crystal, system, theory, remark, quadrupole coupling C_Q of ¹⁷O [MHz]
low-density a-InGaZnO4 model with ρ = 5.53 g·cm⁻³, "O atom (bonded to 1 In and 3 Zn at 1.99 to 2.20 Å), defect-free, quenched sample 4", r2SCAN with semicore states, such values missed their lab check; a learned potential made the glass, -1.71